{"compound": "the third transition state in the aqueous cleavage of the Si-Ge bond of SiH2(OH)-GeH3 (a cluster model of SiGe) by OH⁻ with N(CH3)4⁺", "system": "3 further explicit waters, etchant at 1 mol/L, its parts already together, associative path; at this point: H transfer", "method": "B3LYP-D4/C-PCM", "Si–Ge(leaving group) distance [Å]": 4.148, "imaginary-mode frequency νi (magnitude) [cm⁻¹]": 1395}